A P-on-O substitution (site 2 of 3) in orthorhombic barium tin oxide BaSn₂O₃ (Pca2₁) (1 in 12) was studied in rMS-RPBEl (remark: doubtful: it includes the strain energy of another functional's geometry), where its substitution energy equals 3.71 eV.
Within GGA-PBEsol, Se substituting for Te in MgPtTe (F-43m) (1 in 8) is found to have a substitution energy of 0.24 eV.
Within HSE06 hybrid DFT, a two-dimensional (2D) nanosheet of As1 In1 S3 is found to have an electron affinity of 4.53 eV.
Fe substituting for Mo (next to 6 Mo, 4 Nb and 4 Ti) in Ti2NbMo3 (C2) (1 in 12) was studied in r2SCAN meta-GGA, where its density of states within about 0.4 eV of the Fermi level equals 0.875 states/eV per atom.
Within r2SCAN meta-GGA, a neutral vacancy on the Pd sublattice (4-fold site) in tetragonal barium palladium silver antimonide Ba₂Pd₃AgSb₄ (P-4m2) (30-atom cell, from the pure elements) is found to have a formation energy of 0.91 eV.
the hexagonal intermetallic ThPtAl (10-10) surface (P-62m) (12.5 Å film) was studied in TASK, where its work function equals 2.24 eV.
Within r²SCAN+rVV10, the (001) surface of V10Co (C2/m) (11.1 Å film) is found to have a surface energy of 3.52 J/m².
the tetragonal zirconium copper silicide ZrCu₂Si₂ (100) surface (I4/mmm) (5.6 Å film) was studied in HSE06 hybrid DFT (remark: doubtful: it includes the strain energy of another functional's geometry), where its surface energy equals 1.87 J/m².
Within r2SCAN meta-GGA, tetragonal intermetallic Ba₅SrLa₂In₈ (I4/mmm) is found to have a density of states within about 0.4 eV of the Fermi level of 0.631 states/eV per atom.
TiV2Sn (P42/mmc) was studied in r²SCAN+D3(BJ)+SOC, where its density of states within about 0.4 eV of the Fermi level equals 1.334 states/eV per atom.
Within r2SCAN meta-GGA, a neutral V-on-Mo antisite in V2Mo (Fd-3m) (24-atom cell, Mo-rich) is found to have a formation energy of 0.00 eV.
Gd substituting for V in scheelite-type LuVO4 (I41/a) (1 in 4) was studied in GGA-PBEsol, where its net spin moment of the cell equals 5 μB and its largest spin moment on one atom equals 6.604 μB.
A neutral vacancy on the Se sublattice (site 8 of 8) in trigonal ordered PtSe₁.₆Te₀.₄ (P3m1) (45-atom cell) was studied in rVV10, where its density of states within about 0.4 eV of the Fermi level equals 0.360 states/eV per atom.
A Sc-on-Ta substitution in tetragonal titanium tantalum vanadium germanide TiTaV₂Ge₂ (P4mm) (1 in 4) was studied in MS-B86bl, where its density of states within about 0.4 eV of the Fermi level equals 0.491 states/eV per atom.
tetragonal cesium potassium palladium hydride CsKPdH₄ (I-4m2) was studied in r²SCAN+D3(BJ), where its calculated widest gap near the Fermi level equals 2.853 eV and its calculated gap between filled and empty levels equals 2.853 eV.
Within WC, a neutral vacancy on the Zr sublattice (next to 1 N) in tetragonal C1 N1 Nb2 Zr2 (P4mm) (24-atom cell, from the pure elements) (remark: doubtful: it includes the strain energy of another functional's geometry) is found to have a formation energy of 3.07 eV.
Within HSE06 hybrid DFT, a two-dimensional (2D) nanosheet of monoclinic manganese platinum selenide MnPt₂Se₆ (C2/m) (2 layers) is found to have an electron affinity of 5.05 eV.
monoclinic Au1 Cu1 In1 Ir1 Sc4 (P2/m) was studied in HISS+SOC, where its calculated band gap equals 0.00 eV.
An As-on-Ge substitution (next to 4 Si) in monoclinic Ge2 Si7 Sn3 (Cm) (1 in 6) was studied in r2SCAN meta-GGA, where its lattice constant a equals 13.40 Å, its lattice constant b equals 4.068 Å, its lattice constant c equals 11.52 Å, its mean distance from the doped site to its 4 nearest neighbours equals 2.467 Å and its change in volume per atom equals -0.007 %.
A vanadium-on-W substitution (next to 5 S and 1 Te) in a sheet of ordered WS₁.₅Te₀.₅ (1 in 12) was studied in GGA-PBEsol (remark: doubtful), where its work function equals 5.76 eV.
The (100) surface of TaB (Cmcm) (8.2 Å film) was studied in GGA-PBEsol, where its calculated band gap equals 0.00 eV. Experiment gives bulk TaB (Cmcm) a band gap of 0 eV (a metal, no gap).
Within r2SCAN meta-GGA, a Pb-on-Ga substitution in rhombohedral titanium gallium carbide Ti₃GaC (R-3m) (1 in 7) is found to have a lattice constant a of 5.884 Å, a lattice constant c of 7.207 Å, a mean distance from the doped site to its 12 nearest neighbours of 3.026 Å and a change in volume per atom of 1.079 %.
Within r2SCAN meta-GGA, the trigonal intermetallic Au₂Cu₃InSn₆ (10-10) surface (P-3m1) (11.2 Å film) is found to have a surface energy of 0.59 J/m².
Within r2SCAN meta-GGA, a Cd-on-Al substitution in orthorhombic Al1 As1 In3 Sb3 (Pmm2) (1 in 4) is found to have a lattice constant a of 4.463 Å, a lattice constant b of 8.971 Å, a lattice constant c of 6.397 Å, a mean distance from the doped site to its 4 nearest neighbours of 2.751 Å and a change in volume per atom of 0.871 %.